Within r²SCAN on HSE06 geometries, Hf substituting for Si paired with an O interstitial in alpha-quartz SiO2 (P3_221) (charge -1, spin 1/2, about C1 symmetry, nucleus: Hf with 5 O at 1.94 to 2.05 Å, part of the defect, 2.04 Å from the atom with the most spin) (remark: the isotropic part lacks core polarization) is found to have an isotropic hyperfine coupling constant of ¹⁷⁷Hf of -38.9 MHz and a dipolar ¹⁷⁷Hf hyperfine coupling constant T (A∥ = a_iso + 2T) of 0.91 MHz.
Within HSE06, P substituting for Al in alpha-Al2O3 (Δμi = 0 for all elements, relative to the elemental phases) (remark: not checked against measurements) is found to have a defect formation energy at the valence band maximum (q = -4) of 34.33 eV.